DFT results

At the rev-vdW-DF2 level, Ga$_{2}$AlBN$_{4}$ in P$\bar{6}$m2 shows a hole mass (harmonic mean over directions) of 0.507 m_e.
At the GW (G₀W₀@PBE) level, BeZn$_{3}$S$_{4}$ in P3m1 shows a calculated band gap of 3.94 eV.
At the DFT (PBE) level, CrMnV$_{2}$O$_{8}$ in C2/m shows a largest spin moment on one atom of 3.632 μB.
At the PET-OMAD-S (machine-learned potential) level, CoCuTe$_{4}$ in P2$_{1}$/c (under biaxial strain of -1.5% in the (001) plane) shows an energy relative to the unstrained cell of 4.093 meV/atom and a mean in-plane stress, positive in tension of -2.037 GPa.